Calculated properties

r²SCAN+rVV10 run on HfSnGe2O8 in Cmm2 (remark: doubtful: it includes the strain energy of another functional's geometry) finished: E_f = -2.33 eV atom⁻¹
RPA@r²SCAN run on B4As3P in Cm finished: E_f = -0.22 eV atom⁻¹